Simulation summary

| formula | symmetry | case | method | remark | result | experiment |
|---|---|---|---|---|---|---|
| GaAs | - | +4.5% [001] uniaxial strain, lateral dimensions fixed | r2SCANh | - | theoretical bandgap energy 0.97 eV | unstrained GaAs (F-43m): band gap 1.4 eV (300 K) |
| Hf2Nb2VN5 | P3m1 | - | PBEsol | without LO-TO splitting | highest optical phonon frequency at Γ 620 1/cm | - |
| Li₂SbTe | Amm2, No. 38 | - | LDA+SOC | - | D(E) averaged from about 0.2 eV below to about 0.2 eV above EF 0.257 states/eV per atom; mean magnitude of the group velocity on the Fermi surface 10.63 10⁵ m/s | - |
| YRu₂P₂ | I4/mmm, No. 139 | - | HSE06 | - | lowest q = 0 optical phonon frequency ν_opt (minus sign if imaginary) 108.2 1/cm | - |